First-principles data

| formula | symmetry | system | theory | calculated VBM–CBM gap [eV] | observed |
|---|---|---|---|---|---|
| MgPb3Sn2Se6 | P3m1 | - | HSE | 0.31 | - |
| β-Y2Si2O7 | C2/m | - | GW (G0W0 from PBE) | 7.00 | - |
| BaHOI | P63mc, no. 186 | at 1.5 GPa | GW (G0W0 from r2SCAN) | 6.25 | - |
| tetragonal BaO2 | I4/mmm | - | HSE | 3.82 | - |
| RuAl4 | P-6m2, no. 187 | - | HSEsol | 0.00 | - |
| Al3P2As | C222, no. 21 | at 1.5 GPa | HSE | 2.00 | - |
| Na2PbSnCl6 | R3, no. 146 | - | GGA-PBEsol | 3.02 | - |
| zinc-blende lead telluride | - | - | DD-RSH-CAM | 1.05 | PbTe (NaCl type, Fm-3m): band gap 0.29 eV (at L) |